Calculated properties

Within VASP (RPBE), strained Cu/Ir(111) (+2%) at T = 0 °C is found to have a d-band centre of -2.06 eV, a lowest exchange energy with the second layer of 0.77 eV, a M-CO stretch of atop CO of 401 cm⁻¹ and a CO coverage of 0.25 ML.
Within our DFT code (PBE), Al Σ5(210) with Cu and Zr is found to have a boundary energy of -0.017 J/m², a segregation energy of -0.611 eV per solute and a boundary expansion of 0.927 Å.
Within the study of a defect (r2SCAN+rVV10, against HSE06's band edges, with one trapped carrier's self-interaction removed), Na on the Pb site in tetragonal CsPb<sub>2</sub>Cl<sub>5</sub> is found to have a defect's formation energy in mid-gap, under the growth that favours it of -0.15 eV.
Within RPBE, hexagonal Nb<sub>5</sub>Ge<sub>3</sub>B (10-10) [P6<sub>3</sub>/mcm, no. 193] is found to have an adsorption energy of H by RPBE of -0.75 eV, an adsorption energy of CH3 by RPBE of 0.18 eV and an adsorption energy of H less that of CH3 by RPBE of -0.93 eV.
HfO2: monoclinic HfO2 with 2 N and 1 Si added, and 1 Hf and 1 O removed, structure eeaa5c was studied in our DFT code (PBEsol), where its energy from the start equals -1.00 eV.
Within VASP (mBJ), a 0.92-µm-thick Ga<sub>3</sub>InAsP<sub>3</sub> layer doped at 1 × 10¹⁵ cm⁻³ is found to have a breakdown voltage of 48.8 V and a field at which holes ionise 10⁴ times per cm of 0.515 MV/cm.
Within r²SCAN, cubic YTaC<sub>2</sub> [Fd-3m, no. 227] is found to have a volume of 13.2 Å³ per atom.
Within HSE, In3I2Br [Cmcm] is found to have a computed least direct gap of 1.34 eV.
Within vdW-DF3-opt2, monoclinic Bi<sub>2</sub>InS<sub>4</sub>Cl [C2/m, no. 12] is found to have a volume of 23.2 Å³ per atom.
1 µm of AlAs, doped to 1e15 cm⁻³ was studied in VASP (PBE), where its breakdown voltage equals 42.0 V, its electrons' ionisation threshold equals 2.98 eV and its electrons' drift velocity at breakdown equals 0.713 10⁷ cm/s.
Within PET-MAD, on a structure that it relaxed and DFT didn't, monoclinic Rh<sub>6</sub>IrPt<sub>4</sub> (31-1) [C2/m, no. 12] is found to have an adsorption energy of N by a learned potential, which relaxed the structure of -0.42 eV, an adsorption energy of O by a learned potential, which relaxed the structure of 0.09 eV and an adsorption energy of N less that of O by a learned potential, which relaxed the structure of -0.51 eV.
Within a learned potential, on slabs that it relaxed and DFT didn't, trigonal BaGaGeH [P3m1, no. 156] (face: (0 0 1)) is found to have a mean surface energy of the equilibrium shape, from slabs that a learned potential relaxed and DFT didn't of 0.90 J/m², a share of the equilibrium shape on its main form of face, from slabs that a learned potential relaxed and DFT didn't of 37 %, a flatness of the equilibrium shape, from slabs that a learned potential relaxed and DFT didn't of 1.01, an elongation of the equilibrium shape, from slabs that a learned potential relaxed and DFT didn't of 1, a sphericity of the equilibrium shape, from slabs that a learned potential relaxed and DFT didn't of 0.96 and a share of the equilibrium shape on {001}, from slabs that a learned potential relaxed and DFT didn't of 13 %.
Within r²SCAN, tetragonal BaLa<sub>2</sub>Se<sub>4</sub> [I-42d, no. 122] is found to have a volume of 28.8 Å³ per atom.
orthorhombic GeOF<sub>2</sub> [Cmcm, no. 63] was studied in r2SCAN+rVV10, where its volume equals 10.5 Å³ per atom.
trigonal ScInP<sub>2</sub>S<sub>6</sub> [P-3, no. 147] was studied in HSE06+D3, where its computed band gap equals 2.47 eV.
Within r²SCAN, tetragonal Cs<sub>2</sub>LaGaO<sub>4</sub> [I-4, no. 82] is found to have a volume of 21.8 Å³ per atom.
C: diamond with 1 N, 2 Si and 1 H added, and 4 C removed, in charge state −1, structure b5e097 was studied in our DFT code (PBEsol), where its energy from the start equals 0.13 eV.
ZrO2: monoclinic ZrO2 with 2 N and 3 H added, in charge state +1, structure 16141f was studied in r²SCAN, where its energy from the start equals -1.94 eV.
Within our DFT code (PBEsol+U), a hole in MgO at strains of +0.6% and 0% is found to have a self-trapping energy of 0.301 eV and a hopping barrier of 0.392 eV.
Within r²SCAN, rhombohedral Mo<sub>9</sub>Ge [R-3m, no. 166] is found to have a net moment of 0.00 μB per atom.
monoclinic Mg<sub>2</sub>AlO<sub>2</sub>(BO<sub>3</sub>) [P2/m, no. 10] was studied in r²SCAN, where its electronic permittivity by r2SCAN equals 2.91.
Within r²SCAN, FeSi2 [C2/m] is found to have an energy of formation of -0.15 eV per atom. In the lab, FeSi2 (β-lebeauite, Cmce) shows a formation enthalpy of -19.4 kcal/mol, or -0.28 eV/atom (298 K).
Within GGA-PBEsol, orthorhombic NbRhSb [Pnma, no. 62] is found to have a computed band gap of 0.00 eV.
Within r2SCAN+rVV10, orthorhombic LiAlGeSe<sub>4</sub> [I222, no. 23] is found to have a net moment of 0.00 μB per atom.